First-principles data

Substitutional manganese on the magnesium site in MgZn7Se8 (space group F-43m) (alloy with an ordered atomic arrangement) was studied in r²SCAN with HSE06 band edges (remark: a further charge may be stable; this method missed its lab check), where its only thermodynamically stable charge state equals 0.00 e.